Simulation summary

α-cristobalite SiO₂(101) surface with 4.9 single silanol groups per nm², band of the bend of CH bonded to two C and Hf (mixed with the C-C stretch of CH bonded to two C and Hf; the 3rd highest in wavenumber of 5 such; 2 modes per cell) at the reacting site after the step O-Hf(C5H5)(NMe2)(OH)* + H2O → O-Hf(C5H5)(OH)2* + HNMe2 (earlier: HfCp(NMe2)3 binds at O-H and loses NMe2 as HNMe2, then H2O replaces the grafted group's NMe2 with OH, releasing HNMe2), 1.6 nm² cell / r²SCAN+rVV10 (remark: such values missed their lab check in r2SCAN+rVV10; the product may have lower forms) / intensity-weighted average harmonic wavenumber: 1033 cm^-1 / harmonic frequency ω of the deuterated analog (D for H): 785 cm^-1